Calculated properties

Q: What does RPBE on r2SCAN+rVV10 geometries give for single Sr atom on suspended single-layer 1T-HfS2 with one V_S in the top face (remark: the same calculation in r2SCAN+rVV10 missed its lab check; the path didn't fully converge)?
A: The saddle-point energy for permeation relative to the free atom is 0.53 eV and the transition-state energy of through-layer migration, adatom on the pristine layer as reference is 3.43 eV.